First-principles data

Crystal & Symmetry & Case & Method & Remark & Result \\
\hline
gaseous WF3(NH2)⁻ & - & doublet, anion of: amidotrifluorotungsten & PBE0-D3(BJ)//ωB97X-D3(BJ) & - & change in electronic energy from doublet to quartet 0.08 eV \\
CHCOH adsorbed on Rh(211) & - & - & detailed balance with unit sticking on rev-vdW-DF2 & this method missed its lab check on binding energies & desorption rate constant at 200 °C, log10(k/s⁻¹) -21.6; desorption rate constant at 300 °C, log10(k/s⁻¹) -14.7; desorption rate constant at 400 °C, log10(k/s⁻¹) -9.8 \\
amorphous MoO3 with 4.1 OH per nm² (a model of molybdenum's native oxide) & - & reaction O-H* + HfCpCl3 → O-HfCl3* + CpH (HfCpCl3 = trichloro(cyclopentadienyl)hafnium), 1.46 nm² cell & r2SCAN+rVV10 & one patch of a glass that a learned potential made & d$_{TS}$(H–C) of the bond formed in the reaction 1.34 Å; d$_{TS}$(Hf–O) of the bond formed in the reaction 2.22 Å; d$_{TS}$(O–H) of the bond cleaved in the reaction 1.31 Å; lower bound on the saddle-point imaginary frequency 1065 cm^-1 \\
a-InGaZnO (In:Ga:Zn = 3:1:1) & - & O atom (bonded to 3 In and 1 Ga at 1.87 to 2.22 Å), quenched sample no. 3, free of defects & LAK on r2SCAN geometries & such values missed their lab check; a learned potential made the glass; the sign means little, as η is near 1 & C_Q (e²qQ/h) of ¹⁷O 2.25 MHz \\
reaction InH$_3$(CO)(g) + e⁻ → InH$_2$(CO)⁺(g) + H(g) + 2e⁻ & - & - & CCSD(T)//ωB97X-D3(BJ) & not checked against measurements & thermodynamic energy threshold E$_{thr}$ at 0 K 9.40 eV \\
a-InGaZnO (In:Ga:Zn = 1:3:2) & - & O atom (bonded to 1 In, 1 Ga and 2 Zn; 3.50 Å from the defect) at an O vacancy holding one H (charge -1; as H on metal; the missing O was bonded to 1 Ga and 3 Zn; nearest metals Ga at 1.6 Å, Zn at 1.6 Å, Ga at 2.0 Å, Ga at 3.2 Å and Ga at 3.3 Å) & HSE06 on r2SCAN geometries & such values missed their lab check; a learned potential made the glass; it may ionize in a larger cell; metals trap two of the electrons, and in HSE06 such forms are almost never as stable as charge +1 & C_Q (e²qQ/h) of ¹⁷O -1.36 MHz \\
Zr$_2$Ni$_{12}$P$_7$ & P-6, no. 174 & r2SCAN-optimized geometry & r²SCAN & - & G/A (ballistic) across (0001) 0.255 ×10¹⁵ S/m²; G/A (ballistic) across (10-10) 0.138 ×10¹⁵ S/m²; G/A (ballistic) across (11-20) 0.137 ×10¹⁵ S/m²; G/A (ballistic) across (10-11) 0.245 ×10¹⁵ S/m² \\
dissociation of adsorbed Al(CH$_3$CH(CH$_2$)CH$_3$)3 into adsorbed Al(CH$_3$CH(CH$_2$)CH$_3$)2 and CH$_3$CH(CH$_2$)CH$_3$ on Al/Ni-terminated NiAl(110) & - & - & optB88-vdW//rev-vdW-DF2 & the same calculation in rev-vdW-DF2 missed its lab check & reaction barrier measured from the adsorbed reactant 0.13 eV; energy of the activated complex relative to the reactant in the gas phase -1.23 eV \\
water-induced Ge–Ge bond scission in the Ge(GeH$_3$)$_3$-GeH$_3$ cluster model of germanium in aqueous solution & - & adduct-free direct route in pure H₂O, 3 explicit waters in addition to the reactants & ωB97M-V/SMD//B3LYP-D4 & this method missed its lab check; rough, as its top isn't a saddle; ωB97M-V's barriers for Ge and SiGe are far above those from measured etch rates & gas-phase electronic contribution to ΔG‡ at 25 °C 320.7 kJ/mol; continuum solvation contribution to the Gibbs energy of activation at 25 °C -172.5 kJ/mol; ΔZPE term of the free-energy barrier ΔG‡ at 25 °C -4.8 kJ/mol; thermal enthalpy term in the activation free energy at 25 °C 2.4 kJ/mol; contribution of the entropy of activation to ΔG‡ at 25 °C (−TΔS‡) 38.4 kJ/mol \\
W_2 cluster adsorbed on Cu(111) & - & most stable structure located, not reacted with the substrate & RPBE & the same calculation in r2SCAN+rVV10 missed its lab check & binding energy per atom relative to isolated adatoms (positive = bound) 1.59 eV; adatom detachment energy (one atom, final state an isolated adatom) 3.18 eV; E$_{form}$ per atom (vs. bulk metal) 3.44 eV; per-atom atomization energy of the supported cluster, to free atoms and the bare surface 4.21 eV \\
surface reaction Mo(acac)2(ads) + O(ads) → Mo(CH$_3$C(O)CHC(CH$_2$)O)(acac)(ads) + OH(ads) on Mo(321) & - & acac: acetylacetonate & rev-vdW-DF2 & this method puts whole depositions too far uphill & reaction energy with each species adsorbed separately -0.03 eV \\
hydroxylated α-Al$_2$O$_3$(0001) termination with 15.3 μ-OH/nm² & - & surface Al atom (bonded to 5 O; 1.4 Å below the adsorbate-free surface's top heavy atom) beside intact adsorbed AlMe, adsorbed at an areal density of 0.73/nm² & r2SCAN+rVV10 & at best metastable, as a reacted form is lower; a bond of the surface opens & smallest bond length d(Al–O) 1.81 Å; maximum bond distance r$_{max}$(Al–O) 1.92 Å \\
amorphous SiO2 with 4.1 OH per nm² & - & reaction O-H* + HfI4 → O-HfI3* + HI, 1.45 nm² cell & rev-vdW-DF2//r2SCAN+rVV10 & not checked against measurements; one patch of a glass that a learned potential made; the slab has a lower form & energy change of reaction from isolated reactants to adsorbed products -0.70 eV; reaction energy including product desorption, relative to the separated reactants -0.41 eV; desorption energy E$_{des}$ of the gas-phase product 0.29 eV \\
COOH adsorbed on Si-terminated Mo3Si(110) & - & - & rev-vdW-DF2 & - & closest O(ads)–Si(surf) contact 1.83 Å; closest C(ads)–Mo(surf) contact 2.17 Å; closest C(ads)–Si(surf) contact 2.43 Å; longest oxygen-carbon bond length in the adsorbate 1.33 Å; internal O-H bond length of the adsorbate 0.98 Å \\
t-phase (P42/nmc) HfO$_2$ with Ce dopants on 6.25% of cation sites filling adjacent cation planes in turn, planes normal to b in the polar phase & - & fully relaxed Hf$_{30}$Ce$_2$O$_{64}$ supercell & r²SCAN & the same calculation in r2SCAN+rVV10 missed its lab check; functionals disagree widely & direction-averaged clamped-strain static permittivity 130.3; smallest principal component of the clamped static dielectric tensor 18.3; intermediate principal static dielectric constant at constant strain 179.4; largest principal static ε$_r$ at constant strain 193.2 \\
gas-phase reaction Ti(iBu)(NMe2)3 → TiH(NMe2)3 + Me2C=CH2 & - & - & ωB97M(2)//PBE0-D3(BJ) & not checked against measurements & reaction enthalpy ΔH$_r$ at T = 298 K 104.2 kJ/mol \\
gas-phase dissociation Ir(acac)(C4H6)⁻ → Ir(C4H6)⁻ + acac & - & acac: acetylacetonato, ligand: butadiene & ωB97M-V//ωB97X-D3(BJ) & not checked against measurements & ΔE of dissociation at 0 K 4.25 eV \\
Al/Ir-terminated IrAl(110) surface with adsorbed Al(N(CH$_3$)$_2$)F & - & - & rev-vdW-DF2 & this method missed its lab check & E$_f$ [Al(s)/CH$_4$(g)/NH$_3$(g)/HF(g)/H$_2$(g) references] -2.22 eV \\
reaction Co(Me-amd)* → Co(CH3NC(CH2)NCH3)* + H* on Si-terminated CoSi2(111) & - & Me-amd: N,N'-dimethylacetamidinate & r2SCAN+rVV10//rev-vdW-DF2 & the same calculation in rev-vdW-DF2 missed its lab check & reaction barrier measured from the adsorbed reactant 1.45 eV \\
bixbyite indium oxide & Ia-3, no. 206 & Cu-on-In substitution, charge 0, spin 1, on the In site with 6 O at a mean 2.18 Å, about S6 symmetry, nucleus: In with 6 O at 2.14 to 2.23 Å, 6.36 Å from the atom with the most spin, mean of 6 alike & HSE & the isotropic part lacks core polarization & A$_{iso}$(¹¹⁵In) -1.28 MHz; axial hyperfine parameter b for indium-115 (with A∥ = a + 2b) 0.06 MHz \\
the gas-phase reaction AlH2F → AlHF + H & - & - & PBE0-D3(BJ) & - & Al-L bond length in the reactant (L = leaving ligand, bound through H) 1.574 Å; total Wiberg-Mayer bond order to the leaving ligand 0.90; reciprocal of the compliance constant of the bond that breaks 221 N/m; net Bader charge on the leaving group in the reactant -0.72 e; electronic dissociation energy with fragments kept at their geometries in the reactant 348 kJ/mol \\
the reaction SiClF* → SiCl* + F* on Si-terminated Mo5Si3(110) & - & - & rev-vdW-DF2 & - & length of the breaking F-Si bond in the transition state 2.51 Å; modulus of the imaginary harmonic frequency of the transition structure on a rigid slab 42 cm^-1; net Bader charge on the adsorbate in the activated complex -0.81 e; ΔE$_{ZPE}$‡ for the forward reaction -0.02 eV \\
free pair of neutral titanium and niobium atoms & - & most stable electronic state found within the spin-unrestricted approach & scalar-relativistic MP2 & less sure, as one determinant describes the pair poorly; unlike r2SCAN's & N↑ − N↓ at 1.8 Å separation 1 \\
low-density a-InGaZnO$_4$ (5.53 g/cm³) with interstitial H & - & - & HSE06 (relaxed in HSE06) & a learned potential made the glass; not checked against measurements; the RPA puts such levels lower in energy & site-to-site spread (1σ) in the (+1/-1) defect level with only the hydride included in charge state -1 0.18 eV \\